We ran r2SCAN on TiTaB4 (space group P6/mmm) (remark: metallic, and in good metals electrons carry most of the heat) and found that its electronic thermal conductivity by Wiedemann Franz at 300 K is 130 W/(m K), its bulk over shear modulus is 1.14, its longitudinal sound speed is 8.53 km/s, its transverse sound speed is 5.42 km/s, its mean sound speed is 5.96 km/s, its Debye temperature is 860 K and its minimum lattice thermal conductivity is 2.5 W/(m K).

We ran r2SCAN+U on TlSrUCl6 (space group No. 163) and found that its site moments (U) is 2.72 μB.

When Fe3AlC (space group No. 166) is calculated with r2SCAN, the field gradient Vzz (Fe) is -8.52 ×10²¹ V/m², the field gradient's asymmetry (Fe) is 0.02, the field gradient Vzz (Al) is 0.56 ×10²¹ V/m², the field gradient's asymmetry (Al) is 0.00, the quadrupole coupling size (Al) is 1.98 MHz and the highest NQR line (Al) is 0.594 MHz.

We ran r2SCAN on WMo2Al8 (space group No. 12) and found that its permittivity at 633 nm (ε1) is 26 and its permittivity at 633 nm (ε2) is 16.

We ran r2SCAN+U on NaSrPuCl6 (space group P-31c) and found that its sizes of spin moments (with spin-orbit coupling, Pu) is 4.56 μB and its net spin moment (with spin-orbit coupling) is 4.86 μB per formula unit.

When Ta6Mo2Rh (space group No. 12) is calculated with r2SCAN, the plasma frequency is 4.27 eV, the rms Fermi velocity is 5.61 ×10⁵ m/s, the resistivity times mean free path is 16.2 ×10⁻¹⁶ Ω m², the lowest plasma frequency is 3.66 eV, the highest plasma frequency is 4.94 eV and the resistivity times mean free path along best axis is 13.0 ×10⁻¹⁶ Ω m².

When Ba3Si2P4 (space group No. 15) is calculated with HSE06, the computed band gap is 1.07 eV.

We ran r2SCAN on orthorhombic La(CO3)(OH) (space group No. 19) and found that its distance to the next valence band is 0.00 eV.

When C19H15NO5 (space group No. 2) is calculated with r2SCAN+rVV10, the nearest neighbours (C–H) is 1.08 Å, the nearest neighbours (C–O) is 1.21 Å, the nearest neighbours (C–N) is 1.35 Å and the nearest neighbours (C–C) is 1.38 Å.

We ran r2SCAN+rVV10 on C15H12N2O2S (space group No. 4) and found that its mean Bader basin volume (C) is 10.1 Å³, its mean Bader basin volume (H) is 6.0 Å³, its mean Bader basin volume (O) is 16.6 Å³, its mean Bader basin volume (N) is 12.5 Å³ and its mean Bader basin volume (S) is 29.4 Å³.

When Ba2InV3O11 (space group No. 14) is calculated with r2SCAN, the hole mass (along b) is 3.6 m_e and the hole mass (along c) is 28 m_e.

When NbNiRh (space group No. 38) is calculated with r2SCAN, the elastic constant (C44) is 104 GPa, the elastic constant (C55) is 79.8 GPa and the elastic constant (C66) is 119 GPa.